First-principles data

W (space group Im$\bar{3}$m), kink in the [1$\bar{1}$1]-directed step bounding the (110) terrace, modeled as a stepped and kinked (15 10 $\bar{3}$) surface, not reconstructed, inter-kink distance = 10.0 Å, terrace width = 8.8 Å | DFT-PBEsol | E$_{kink}$(unrelaxed) − E$_{kink}$(relaxed): 46 meV | additional missing neighbours per kink compared with the unkinked step (within 3.28 Å): 0.67